Simulation summary

Q: What does ωB97M-V/SMD//B3LYP-D4 give for the aqueous cleavage of the Si-O bond of Si(OSiH3)F2-OSiH3 (a cluster model of SiO2) by water (helped by HF) (3 further explicit waters, etchant at 1 mol/L, associative path) (remark: this method missed its lab check; in ωB97M-V/SMD it lies below a neighboring minimum, so is no barrier from that side)?
A: The ΔG(TS3, H transfer) vs. separated reactants at 25 °C is 56.7 kJ mol⁻¹.

Q: What does ωB97M-V/SMD//B3LYP-D4 give for the aqueous oxidation of the Ge-Ge bond of GeF3-GeH3 (a cluster model of germanium) by H2O2 (3 further explicit waters, etchant at 1 mol/L, multistep oxidation) (remark: this method missed its lab check; no saddle was found, so a constrained structure stands in for it)?
A: The Gibbs free energy change from the isolated reactants to the third transition state (coupled Ge-O cleavage and H transfer) at 25 °C is 46.4 kJ mol⁻¹.

Q: What does ωB97M-V/C-PCM//B3LYP-D4 give for Si-Si bond cleavage in SiH2(OH)-Si(SiH3)3 (a cluster model of silicon) by HF in aqueous solution (3 additional explicit H₂O, etchant at 1 mol L⁻¹, associative reaction path) (remark: this method missed its lab check; in ωB97M-V/SMD it lies below a neighboring minimum, so is no barrier from that side)?
A: The ΔG(TS3, H transfer) vs. separated reactants at 25 °C is 44.6 kJ mol⁻¹.

Task: estimate the ωB97M-V/C-PCM//B3LYP-D4 result for Si-O scission by HF with H3PO4 (aqueous, SiO2 modeled as the cluster SiF3-OSi(OH)3) (3 more waters included explicitly, 1 mol dm⁻³ etchant with its components already associated, proceeds associatively) (remark: this method missed its lab check; in ωB97M-V/SMD it lies below a neighboring minimum, so is no barrier from that side).
Answer: ΔG(TS3, H transfer) vs. separated reactants at 25 °C 28.4 kJ mol⁻¹ and ΔG_TS4 relative to the sum of the isolated reactants (H transfer, T = 25 °C) 34.4 kJ mol⁻¹

Task: estimate the r2SCAN-D4/SMD//B3LYP-D4 result for the aqueous reaction Si(NH2)2(OH)-NHSiH3 + HF + HCl (Si–N cleavage, silicon nitride cluster model) (3 more waters included explicitly, 1 mol dm⁻³ etchant with its components already associated, proceeds associatively) (remark: this method missed its lab check; in ωB97M-V/SMD it lies below a neighboring minimum, so is no barrier from that side).
Answer: ΔG(TS3, H transfer) vs. separated reactants at 25 °C -82.8 kJ mol⁻¹

Task: estimate the PBE0-D3(BJ)/SMD//B3LYP-D4 result for the attack of an F⁻ ion on GeH(GeH3)(OH)–H (a cluster mimicking germanium) with Ge–H bond cleavage under aqueous conditions (3 additional explicit H₂O, etchant at 1 mol L⁻¹, associative reaction path) (remark: this method missed its lab check; in ωB97M-V/SMD it lies below a neighboring minimum, so is no barrier from that side).
Answer: ΔG(TS3, H transfer) vs. separated reactants at 25 °C 132.5 kJ mol⁻¹

Task: estimate the ωB97M-V/SMD//B3LYP-D4 result for the aqueous cleavage of the Si-N bond of Si(NH2)2(OH)-NHSiH3 (a cluster model of silicon nitride) by water (helped by NH4⁺) (3 additional explicit H₂O, etchant at 1 mol L⁻¹, associative reaction path) (remark: this method missed its lab check; in ωB97M-V/SMD it lies below a neighboring minimum, so is no barrier from that side).
Answer: ΔG(TS3, H transfer) vs. separated reactants at 25 °C 3.0 kJ mol⁻¹

Task: estimate the LC-ωPBE-D3(BJ)/SMD//B3LYP-D4 result for Ti–O bond cleavage in Ti(OH)2F-OTi(OH)3 (a cluster model of TiO2) by H2O2 in aqueous solution with the reagent's O–O bond left intact (plus 3 explicit H2O, etchant conc. 1 M, route beginning with attachment of the incoming group to the metal) (remark: this method missed its lab check; in ωB97M-V/SMD it lies below a neighboring minimum, so is no barrier from that side; includes the metal's uptake of water; the metal may hold too few waters; forms with a further bridge, which can be much lower, were left out).
Answer: Gibbs energy ΔG at 25 °C of the third TS referenced to the separated reactants (Ti–O bond formation accompanied by 2 hydrogen transfers) -9.9 kJ mol⁻¹

Task: estimate the LC-ωPBE-D3(BJ)/SMD//B3LYP-D4 result for hydrolytic cleavage of the silicon–nitrogen bond of the SiCN model compound Si(NH2)3-NHSi(CH3)3 facilitated by aqueous H3PO4 (3 additional explicit H₂O, etchant at 1 mol L⁻¹, associative reaction path) (remark: this method missed its lab check; in ωB97M-V/SMD it lies below a neighboring minimum, so is no barrier from that side).
Answer: ΔG(TS3, H transfer) vs. separated reactants at 25 °C -67.9 kJ mol⁻¹

Task: estimate the LC-ωPBE-D3(BJ)/SMD//B3LYP-D4 result for the aqueous wet-etch step in which two HF together break the Al-N bond of the AlN model Al(OH)2(H2O)-NHAl(OH)2(H2O) (route starting with metal binding of the new group, in 1 M pre-associated etchant with 3 extra explicit solvent waters) (remark: this method missed its lab check; no saddle was found, so a constrained structure stands in for it; includes the metal's uptake of water; the metal may hold too few waters; forms with a further bridge, which can be much lower, were left out).
Answer: ΔG(TS3, Al–N cleavage) vs. separated reactants at 25 °C -29.3 kJ mol⁻¹

Q: What does ωB97M-V/SMD//B3LYP-D4 give for Si-Si bond cleavage in Si(SiH3)F2-SiH3 (a cluster model of silicon) by NH3 in aqueous solution (3 additional explicit H₂O, etchant at 1 mol L⁻¹, associative reaction path) (remark: this method missed its lab check; in ωB97M-V/SMD it lies below a neighboring minimum, so is no barrier from that side)?
A: The G_rel of the 3rd TS (2 H transfers, T = 25 °C, separated reactants as reference) is 80.8 kJ mol⁻¹.

Task: estimate the PBE0-D3(BJ)/SMD//B3LYP-D4 result for the aqueous cleavage of the Si-N bond of Si(NHSiH3)(NH2)2-NHSiH3 (a cluster model of silicon nitride) by OH⁻ (3 further explicit waters, etchant at 1 mol/L, associative path) (remark: this method missed its lab check; in ωB97M-V/SMD it lies below a neighboring minimum, so is no barrier from that side).
Answer: ΔG(TS3, Si–N cleavage) vs. separated reactants at 25 °C 56.9 kJ mol⁻¹

Q: What does ωB97M-V/C-PCM//B3LYP-D4 give for the aqueous wet-etch step in which two HF together break the Si-O bond of the SiO2 model Si(OH)2F-OSi(OH)3 (3 more waters included explicitly, 1 mol dm⁻³ etchant with its components already associated, proceeds associatively) (remark: this method missed its lab check; in ωB97M-V/SMD it lies below a neighboring minimum, so is no barrier from that side)?
A: The ΔG(TS3, Si–O cleavage) vs. separated reactants at 25 °C is 43.0 kJ mol⁻¹.

Task: estimate the PBE0-D3(BJ)/SMD//B3LYP-D4 result for HF attack on a Si(GeH3)(OH)2-GeH3 cluster representing SiGe with Si–Ge bond rupture in aqueous medium (3 additional explicit H₂O, etchant at 1 mol L⁻¹, associative reaction path) (remark: this method missed its lab check; in ωB97M-V/SMD it lies below a neighboring minimum, so is no barrier from that side).
Answer: ΔG(TS3, H transfer) vs. separated reactants at 25 °C 35.1 kJ mol⁻¹

Q: What does ωB97M-V/SMD//B3LYP-D4 give for the aqueous cleavage of the Si-Si bond of SiH3-SiH3 (a cluster model of silicon) by water (helped by ethylenediamine) (3 further explicit waters, etchant at 1 mol/L, associative path) (remark: this method missed its lab check; in ωB97M-V/SMD it lies below a neighboring minimum, so is no barrier from that side)?
A: The ΔG(TS3, H transfer) vs. separated reactants at 25 °C is 49.6 kJ mol⁻¹.

Q: What does ωB97M-V/C-PCM//B3LYP-D4 give for the aqueous cleavage of the Si-Ge bond of Si(GeH3)(OH)2-GeH3 (a cluster model of SiGe) by HF with HCl (3 further explicit waters, etchant at 1 mol/L, its parts already together, associative path) (remark: this method missed its lab check; in ωB97M-V/SMD it lies below a neighboring minimum, so is no barrier from that side)?
A: The G_rel of the 3rd TS (2 H transfers, T = 25 °C, separated reactants as reference) is 64.5 kJ mol⁻¹.

Task: estimate the LC-ωPBE-D3(BJ)/SMD//B3LYP-D4 result for the aqueous cleavage of the Zn-O bond of Zn(OH)(H2O)2-OIn(OH)2(H2O) (a cluster model of an oxide of In, Ga, Zn or Sn, such as IGZO or ITO) by oxalic acid (3 further explicit waters, etchant at 1 mol/L, a path on which the metal first binds the new group) (remark: this method missed its lab check; no saddle was found, so a constrained structure stands in for it; includes the metal's uptake of water; the metal may hold too few waters; forms with a further bridge, which can be much lower, were left out).
Answer: ΔG(TS3, Zn–O cleavage) vs. separated reactants at 25 °C -57.6 kJ mol⁻¹

Task: estimate the LC-ωPBE-D3(BJ)/SMD//B3LYP-D4 result for the wet-etch step in which aqueous F⁻ together with NH4⁺ breaks the Si-O bond of SiF3-OSi(OH)3 (cluster model for SiO2) (3 more waters included explicitly, 1 mol dm⁻³ etchant with its components already associated, proceeds associatively) (remark: this method missed its lab check; in ωB97M-V/SMD it lies below a neighboring minimum, so is no barrier from that side).
Answer: G_rel of the 3rd TS (2 H transfers, T = 25 °C, separated reactants as reference) -2.6 kJ mol⁻¹ and ΔG_TS4 relative to the sum of the isolated reactants (H transfer, T = 25 °C) -1.7 kJ mol⁻¹

Q: What does LC-ωPBE-D3(BJ)/SMD//B3LYP-D4 give for the aqueous-phase attack of the HF2⁻ ion that cleaves the Si–N bond of SiH(OH)2-NHSiH3 (a cluster representing silicon nitride) (3 additional explicit H₂O, etchant at 1 mol L⁻¹, associative reaction path) (remark: this method missed its lab check; in ωB97M-V/SMD it lies below a neighboring minimum, so is no barrier from that side)?
A: The ΔG(TS3, Si–N cleavage) vs. separated reactants at 25 °C is -9.0 kJ mol⁻¹.

Q: What does r2SCAN-D4/SMD//B3LYP-D4 give for Si–N bond cleavage by OH⁻ at Si(NH2)2-NH in the Si(NH2)2NH(SiH2NH)2 ring (silicon nitride cluster model) in aqueous solution (3 additional explicit H₂O, etchant at 1 mol L⁻¹, associative reaction path) (remark: this method missed its lab check; in ωB97M-V/SMD it lies below a neighboring minimum, so is no barrier from that side)?
A: The ΔG(TS3, H transfer) vs. separated reactants at 25 °C is 46.7 kJ mol⁻¹.

Task: estimate the ωB97M-V/SMD//B3LYP-D4 result for the aqueous cleavage of the Al-O bond of [Al(OH)3-OSi(OH)3]⁻ (a cluster model of a silicate of Al) by H2O2 (keeping its O-O bond) (plus 3 explicit H2O, etchant conc. 1 M, route beginning with attachment of the incoming group to the metal) (remark: this method missed its lab check; in ωB97M-V/SMD it lies below a neighboring minimum, so is no barrier from that side; includes the metal's uptake of water; the metal may hold too few waters; forms with a further bridge, which can be much lower, were left out).
Answer: ΔG(TS3, Al–O cleavage) vs. separated reactants at 25 °C 52.1 kJ mol⁻¹

Task: estimate the PBE0-D3(BJ)/SMD//B3LYP-D4 result for the aqueous cleavage of the Si-O bond of Si(CH3)(OH)2-OH (a cluster model of a low-k organosilicate) by HF2⁻ (3 further explicit waters, etchant at 1 mol/L, associative path) (remark: this method missed its lab check).
Answer: ΔG(TS3, Si–O cleavage) vs. separated reactants at 25 °C 45.4 kJ mol⁻¹ and G_rel of the product complex (25 °C, reference: infinitely separated reactants) 2.1 kJ mol⁻¹

Q: What does LC-ωPBE-D3(BJ)/SMD//B3LYP-D4 give for Si–N bond rupture upon NH3 attack on the silicon nitride model compound Si(NH2)2(OH)-NHSiH3 in aqueous media (3 additional explicit H₂O, etchant at 1 mol L⁻¹, associative reaction path) (remark: this method missed its lab check; in ωB97M-V/SMD it lies below a neighboring minimum, so is no barrier from that side)?
A: The ΔG(TS3, H transfer) vs. separated reactants at 25 °C is 79.6 kJ mol⁻¹.

Q: What does ωB97M-V/C-PCM//B3LYP-D4 give for Si(OH)3-SiH3 + H2O (aqueous Si–Si cleavage assisted by H2NCH2CH2NH2, Si cluster model) (3 additional explicit H₂O, etchant at 1 mol L⁻¹, associative reaction path) (remark: this method missed its lab check; a structure keeps a stray imaginary mode)?
A: The ΔG(TS3, H transfer) vs. separated reactants at 25 °C is 11.7 kJ mol⁻¹.